compound & method & remark & refractive index (633 nm) \\
\hline
amorphous 31.6In$_2$O$_3$-18.8Ga$_2$O$_3$-31.6SnO$_2$-18ZnO (mol%) & r2SCAN with HSE06's shift & a learned potential made the glass & 2.052 \\
a-Si$_{36}$N$_{29}$H$_{35}$ (density 2.274 g/cm³) & r2SCAN with HSE06's shift & a learned potential made the glass; this method failed a lab check: refractive index & 2.171 \\